r²SCAN run on BiIrSe (space group P213) finished: ρ = 12.49 g/cm^3, energy relative to the most stable decomposition products = -73 meV atom⁻¹, atomisation energy per atom = 4.30 eV per atom [measured: density = 12.82 g/cm³ (pyrite type, 298 K, ordered, X-ray density)]
r²SCAN run on Mn3SiC (space group R-3m) finished: ρ = 5.61 g/cm^3, energy relative to the most stable decomposition products = 145 meV atom⁻¹, atomisation energy per atom = 4.48 eV per atom, density of states at the Fermi level = 0.73 per eV per atom
r²SCAN run on Ti15CrSi16 (space group Cm) finished: ρ = 4.31 g/cm^3, energy relative to the most stable decomposition products = 26 meV atom⁻¹, atomisation energy per atom = 5.38 eV per atom, density of states at the Fermi level = 0.35 per eV per atom
r²SCAN run on BaSnGe3O9 (space group P-6c2) finished: ρ = 4.79 g/cm^3, energy relative to the most stable decomposition products = 7 meV atom⁻¹, atomisation energy per atom = 5.13 eV per atom
r²SCAN run on ZrIrAl5 (space group P4/mmm) finished: ρ = 5.86 g/cm^3, energy relative to the most stable decomposition products = 21 meV atom⁻¹, atomisation energy per atom = 5.09 eV per atom, density of states at the Fermi level = 0.31 per eV per atom
r²SCAN run on ZnIn2Te4 (space group I-4) finished: ρ = 5.56 g/cm^3, energy relative to the most stable decomposition products = -15 meV atom⁻¹, atomisation energy per atom = 2.69 eV per atom [measured: density = 5.83 g/cm³ (defect chalcopyrite)]
r²SCAN run on V16AsSe15 (space group Cm) finished: ρ = 5.88 g/cm^3, energy relative to the most stable decomposition products = 16 meV atom⁻¹, atomisation energy per atom = 4.63 eV per atom
r2SCAN+rVV10 run on La3Pd4Zn4 (space group Immm) finished: ρ = 8.27 g/cm^3, energy relative to the most stable decomposition products = -7 meV atom⁻¹, atomisation energy per atom = 4.09 eV per atom, density of states at the Fermi level = 0.49 per eV per atom
r²SCAN run on tetragonal spinel NiRh2O4 finished: ρ = 7.12 g/cm^3, energy relative to the most stable decomposition products = 44 meV atom⁻¹, atomisation energy per atom = 4.77 eV per atom
r²SCAN run on Sb3AsTe6 (space group P21/m) finished: ρ = 5.67 g/cm^3, energy relative to the most stable decomposition products = 31 meV atom⁻¹, atomisation energy per atom = 2.48 eV per atom
r2SCAN+rVV10 run on Bi24WSb7Te48 (space group Cm) finished: ρ = 7.12 g/cm^3, energy relative to the most stable decomposition products = 74 meV atom⁻¹, atomisation energy per atom = 2.78 eV per atom
r2SCAN+rVV10 run on perovskite CaPbO3 finished: ρ = 7.25 g/cm^3, energy relative to the most stable decomposition products = 9 meV atom⁻¹, atomisation energy per atom = 4.78 eV per atom
r²SCAN run on MgPt6Cu (space group Fm-3m) finished: ρ = 17.63 g/cm^3, energy relative to the most stable decomposition products = 11 meV atom⁻¹, atomisation energy per atom = 5.33 eV per atom, density of states at the Fermi level = 0.78 per eV per atom
r²SCAN run on AgMg2AlTe4 (space group I-42m) finished: ρ = 4.46 g/cm^3, energy relative to the most stable decomposition products = 5 meV atom⁻¹, atomisation energy per atom = 3.11 eV per atom
r²SCAN run on ThCu4Zn2 (space group I4/mmm) finished: ρ = 9.71 g/cm^3, energy relative to the most stable decomposition products = 3 meV atom⁻¹, atomisation energy per atom = 3.72 eV per atom, density of states at the Fermi level = 0.39 per eV per atom
r2SCAN+rVV10 run on SmNiSb2 (space group P4/nmm) finished: ρ = 8.31 g/cm^3, energy relative to the most stable decomposition products = 39 meV atom⁻¹, density of states at the Fermi level = 0.57 per eV per atom